Computed values

Au4In5Sn3 (Cm) by r2SCAN -> lattice constant a 8.095 Å, lattice constant b 4.683 Å, lattice constant c 15.58 Å
Co₂Ir (P-6m2) by PBEsol (remark: not the ground state) -> lattice constant a 2.607 Å, lattice constant c 12.12 Å, density 14.43 g/cm³, mean distance to the nearest neighbour 2.493 Å, shortest distance between two atoms 2.431 Å